Calculated properties

When gaseous BMe3(OMe2)⁺ (doublet, cation of: (dimethyl ether)trimethylboron) is calculated with ωB97X-D3(BJ), the shortest B-C distance (center to ligand) is 1.573 Å, the longest B-C distance (center to ligand) is 2.146 Å, the B-O distance is 1.513 Å, the smallest C-B-C angle is 99 degrees, the largest C-B-C angle is 124 degrees and the smallest C-B-O angle is 99 degrees.